Calculated properties

compound & symmetry & system & functional & remark & result \\
\hline
RbFeVF6 & Imma & - & PBE+U & - & largest local spin magnetic moment μ_spin 3.780 μB \\
PtPdGe2 & #31 & uniaxial strain ∥ [100]: -1% & PBE & - & volume per atom 16.7 Å3/atom \\
GeSb2Se4 & #166 & applied [11-20]–[0001] shear of +3.38% & PBEsol & - & elastic strain energy 3.106 meV/atom; shearing stress 1.226 GPa \\
PdNi & #187 & ε_biax = -1.5% in the (10-10) plane & PBE & - & net magnetic moment μ 0.56 Bohr magnetons per atom \\
NbS2Cl2 & - & freestanding sheet & rSCAN & - & ionization potential 5.99 eV \\
Tl2Pb2FeO6 & #139 & - & PBE+rVV10L+U & - & calculated E_gap 0.00 eV \\
Zr2SSe3 & P3m1 & - & GFN1-xTB (tight binding) & doubtful: it relaxed to a cell whose proportions differ from the given one's by over 8% & electronic density of states near the Fermi level (within about 0.2 eV) 0.304 states/eV per atom; Voigt–Reuss–Hill shear modulus 14.26 GPa; Young's modulus E in the Hill approximation 38.95 GPa; elastic tensor component C11 104.4 GPa; elastic tensor component C12 46.42 GPa; elastic tensor component C13 20.66 GPa \\
Ba3VCr2O9 & #194 & - & PBE+U & - & calculated E_g sampled on the k-grid (possibly larger than the full-zone gap, set to 0 when less than 0.1 eV) 0.00 eV \\